DFT results

Q: What does r2SCAN meta-GGA give for missing O atom with H added, near the boundary of amorphous SiO$_2$ on amorphous InGaZnO$_4$ (model 2) (0.5 Å into the a-InGaZnO$_4$ from interface 1) (remark: one site in one model; one charge is only metastable; the passivant doesn't stay bonded at the defect; includes a wider rearrangement of the stack; the same calculation in HSE06 missed its lab check)?
A: The (+3/+1) charge transition level above the a-InGaZnO$_4$ VBM is 1.52 eV.

Task: estimate the TASK result for N replacing O, plus added F, near the interface of an amorphous Al$_2$O$_3$ layer on amorphous InGaZnO$_4$ (6.5 Å into the a-InGaZnO$_4$ from interface 1) (remark: one site in one model; a metastable level in HSE06; the same calculation in HSE06 missed its lab check).
Answer: (-1/-2) charge transition level above the a-InGaZnO$_4$ VBM 1.03 eV